* interstitial O near the interface of SiO2 on 4H-SiC(11-20), 3.5 Å into the amorphous SiO2 from interface 1, bonded to 1 O + 1 Si at charge +1, bonded to 2 Si at charge -2: HISS (remark: one site in one model; shallow levels aren't counted; its depth differs with its charge) equilibrium charge state for EF = E_VBM of 4H-SiC 0.00 e, equilibrium charge state at EF = EC in 4H-SiC -2 e